Crystal	Space group	Case	Theory	Remark	Result
a-SiCN:H (39 at.% H, Si36N22C28H54)	-	one Cl2 molecule, at one cell's lowest site, centred 2.22 Å from the nearest atom of the undisturbed glass, closest contact Cl to H 2.43 Å, at rest	r2SCAN+rVV10	the glass is a bond-switching model; for the intact gas, which may also react with the glass	atoms-in-molecules (AIM) net molecular charge -0.18 e; molecular bond length 2.041 Å; maximum displacement d_max of any glass atom 0.92 Å; deformation energy of the glass 0.37 eV
Cu(111) (clean surface)	-	O atom (bonded to Ru, and to 3 Cu of the surface; one of 3 alike) of intact adsorbed RuO4, coverage 1.14 per nm²	RPBE ΔSCF on r2SCAN+rVV10 geometries	not checked against measurements	O 1s CLS vs. Ru-bonded O in gas-phase RuO4 (WF of the adsorbate-free surface added) -4.76 eV
gas-phase dissociation Zr(MeCp)Me(OMe) → ZrMe(OMe) + MeCp	-	-	r2SCAN-D4//ωB97X-D3(BJ)	not checked against measurements; a ground state's spin is unsure	bond dissociation energy at 0 K 4.39 eV
amorphous SiO2 with 4.1 OH per nm²	-	inhibitor layer of phenol (bound by phenol + OH* → C6H5O* + H2O), 1.45 nm² cell	ωB97M-V//r2SCAN+rVV10	r2SCAN+rVV10 missed its lab check on layers' densities and losses; one patch of a glass that a learned potential made; the slab has a lower form; this layer may not form	saturation coverage θ_sat (filled until no sites remain or further molecules gain over 0.7 eV less than the first) 4.1 molecules per nm²
B/P co-doped amorphous silica (3 B and 2 P per 14 Si, Si28B6P4O75 supercell)	-	one CO2 molecule, at one cell's bottleneck, in a ring of 5 Si, 1 B, 1 P and 7 O atoms, centred 2.19 Å from the nearest atom of the undisturbed glass, closest contact O to B 2.41 Å, at the transition state	r2SCAN+rVV10	the glass is a bond-switching model	atoms-in-molecules (AIM) net molecular charge -0.03 e; largest bond distance within the molecule 1.170 Å; maximum displacement d_max of any glass atom 0.40 Å; deformation energy of the glass 0.31 eV
Mo2N (molybdenum nitride)	I4_1/amd	isolated [001] nanowire with a diameter of 0.59 nm, made, 18 atoms per repeat, as Mo12N6, 300 K, current along the wire	RPBE on rescaled r2SCAN geometries	not checked against measurements	ballistic conductance for a Fermi level shift of -0.2 eV 2.07 G₀; ballistic conductance for a Fermi level shift of -0.1 eV 1.33 G₀; ballistic conductance for a Fermi level shift of +0.1 eV 0.944 G₀; ballistic conductance for a Fermi level shift of +0.2 eV 2.02 G₀
the gas-phase dissociative electron attachment e⁻ + HfCl2(OEt) → HfCl2 + OEt⁻	-	-	r2SCAN-D4//ωB97X-D3(BJ)	not checked against measurements	thermodynamic energy threshold E_thr at 0 K 3.81 eV
single I dopant replacing a host atom 4.2 Å under the Ru(0001) surface	-	-	rev-vdW-DF2	this method missed its lab check on pure metals	energy to replace one ruthenium atom with iodine, referred to gaseous HI less half a molecule of H2 and to solid ruthenium 3.57 eV